First-principles data

formula; case; method; remark; result
a-SiO2 (4.1 OH/nm²); "reaction Ru(tmm)(CO)3 → Ru(tmm)(CO)2* + CO (Ru(tmm)(CO)3 = tricarbonyl(trimethylenemethane)ruthenium) at a full inhibitor layer of pivalic acid (bound by tBuCOOH + OH* → C5H9O2* + H2O; 2.8 per nm²), less one molecule per cell,, 1.45 nm² of surface per supercell"; optB88-vdW//r2SCAN+rVV10; "not checked against measurements; one patch of a glass that a learned potential made; the slab has a lower form"; "ETS relative to the separated reactants 0.91 eV; activation barrier from the adsorbed state 1.87 eV; increase in TS energy caused by the inhibitor, relative to the uninhibited surface, each at its best site 0.20 eV; reaction energy from the separated reactants to the adsorbed products 0.50 eV; ΔE_rxn (separated reactants → separated products) 0.91 eV"
clean W(110); "reaction Hf(OtBu)4 → C16H35HfO4* + H* (by C-H scission; Hf(OtBu)4 = tetrakis(tert-butoxo)hafnium) at a full inhibitor layer of 3-hexyne (bound by hexyne → C6H9* + ½ H2; 3.4 per nm²), less one molecule per cell,, 1.48 nm² of surface per supercell"; r2SCAN+rVV10; "not checked against measurements; an unconfirmed saddle"; "ETS relative to the separated reactants 0.01 eV; activation barrier from the adsorbed state 1.08 eV; increase in TS energy caused by the inhibitor, relative to the uninhibited surface, each at its best site 2.92 eV"
amorphous HfO2 with 6.7 OH per nm²; "reaction [C5H7O2]* + Ru(tmm)(CO)3 → [C5H7O2]Ru(tmm)(CO)2* + CO (Ru(tmm)(CO)3 = tricarbonyl(trimethylenemethane)ruthenium) at a full inhibitor layer of acetylacetone (enol) (bound by Hacac + OH* → C5H7O2* + H2O; 3.3 per nm²), less one molecule per cell,, 1.19 nm² cell"; rev-vdW-DF2//r2SCAN+rVV10; "not checked against measurements; an unconfirmed saddle; one patch of a glass that a learned potential made"; "ETS relative to the separated reactants 1.88 eV; activation barrier from the adsorbed state 2.30 eV"
clean Ru(0001); "reaction HfI4 → HfI3* + I* at a full inhibitor layer of ethanol (bound by EtOH → C2H5O* + ½ H2; 5.7 per nm²), less one molecule per cell,, 1.57 nm² of surface per supercell"; r2SCAN+rVV10; "not checked against measurements; the inhibitors move aside, over an unknown barrier; the top may be a constrained point on the way into the layer"; "ETS relative to the separated reactants -0.52 eV; increase in TS energy caused by the inhibitor, relative to the uninhibited surface, each at its best site 5.06 eV"
a-Si3N4 surface bearing 4.3 NH2 groups and 4.3 NH groups per nm²; "reaction WF6 → WF5* + F* at a full inhibitor layer of acetic acid (bound by AcOH + NH2* → C2H3O2* + NH3; 4.3 per nm²), 1.16 nm² of surface per supercell"; optB88-vdW//r2SCAN+rVV10; "not checked against measurements; its edge-sharing tetrahedra may be unusually reactive; one patch of a glass that a learned potential made; the slab has a lower form"; "ETS relative to the separated reactants -0.23 eV; activation barrier from the adsorbed state 0.34 eV; increase in TS energy caused by the inhibitor, relative to the uninhibited surface, each at its best site 0.24 eV; reaction energy from the separated reactants to the adsorbed products -0.89 eV"
a-Al2O3 (7.2 OH/nm²); "reaction O-[C2H5]* + MoCl5 → O-MoCl4* + [C2H5]Cl at a full inhibitor layer of iodoethane (bound by EtI + H* → C2H5* + HI; 4.5 per nm²), 1.11 nm² of surface per supercell"; r2SCAN+rVV10; "not checked against measurements; from a constrained structure, not a true saddle; one patch of a glass that a learned potential made; the slab has a lower form"; "ETS relative to the separated reactants 1.61 eV; activation barrier from the adsorbed state 2.90 eV"
amorphous TiO2 with 4.1 OH per nm²; "reaction O-H* + HfCl4 → O-HfCl3* + HCl at a full inhibitor layer of aniline (bound by aniline + OH* → C6H6N* + H2O; 2.7 per nm²), less one molecule per cell,, 1.46 nm² cell"; HSE06-D3(BJ)//r2SCAN+rVV10; "not checked against measurements; one patch of a glass that a learned potential made"; "ETS relative to the separated reactants -1.76 eV; activation barrier from the adsorbed state 0.99 eV; increase in TS energy caused by the inhibitor, relative to the uninhibited surface, each at its best site -0.09 eV; reaction energy from the separated reactants to the adsorbed products -1.78 eV; ΔE_rxn (separated reactants → separated products) -1.42 eV"
bare TiN(100) surface; "reaction [C4H10O3P]* + Mo(PhEt)2 → [C4H10O3P]Mo(PhEt)* + PhEt (Mo(PhEt)2 = bis(ethylbenzene)molybdenum) at a full inhibitor layer of butylphosphonic acid (bound by BuPO3H2 → PC4H10O3* + ½ H2; 5.6 per nm²), 1.78 nm² of surface per supercell"; optB88-vdW//r2SCAN+rVV10; "not checked against measurements; from a constrained structure, not a true saddle"; "ETS relative to the separated reactants 8.01 eV; activation barrier from the adsorbed state 8.74 eV"
Al2SiO5 glass; reaction Si-O + NH3 → Si-NH2 + H-O of one molecule with one Si-O bond, at one 1.61 Å bond of the attacked SiO4 unit, selected for low transition-state energy, the leaving O bridging 1 Si and 1 Al at an angle of 122°; rev-vdW-DF2 on r2SCAN+rVV10 geometries; "barely checked against measurements; a learned potential made the glass; other bonds change too; probably about 0.2 eV too low, to judge by coupled cluster on molecules; the search is unsure in glasses with a metal; the attacked bond doesn't fully break"; TS energy (relative to the isolated molecule and bare glass) 0.79 eV
LaAlO3 glass; reaction La-O + NH3 → La-NH2 + H-O of one molecule with one La-O bond, lowest of all such bonds tested; r2SCAN+rVV10; "barely checked against measurements; a learned potential made the glass; probably about 0.2 eV too low, to judge by coupled cluster on molecules; the search is unsure in glasses with a metal; the attacked bond doesn't fully break"; TS energy (relative to the isolated molecule and bare glass) -0.47 eV
ZrO2 glass; reaction Zr-O + NH3 → Zr-NH2 + H-O of one molecule with one Zr-O bond, at one 2.18 Å bond picked for a low product, with the attacked Zr bonded to 6 O, and the leaving O to 4 Zr at angles of 100°, 103° and 106° to the bond; r2SCAN+rVV10; "barely checked against measurements; a learned potential made the glass; other bonds change too; probably about 0.2 eV too low, to judge by coupled cluster on molecules; the search is unsure in glasses with a metal; the attacked bond doesn't fully break"; "TS energy (relative to the isolated molecule and bare glass) 1.61 eV; barrier height from the molecule's lowest-energy configuration adjacent to the bond 1.75 eV"
clean β-Ga2O3(010); ligand transfer O* + NbF5 → O-NbF4* + F*, which hands F to a top Ga atom (originally bonded to 3 O), periodic surface cell, 1.37 nm² in area; HSE06-D3(BJ)//r2SCAN+rVV10; "not checked against measurements; a higher saddle may lie on the way; the saddle may be that of another motion; the surface is metastable, as it has a lower form"; "transition state energy with respect to the separated reactants -3.31 eV; transition-state energy relative to the final state, ETS − EFS 1.11 eV"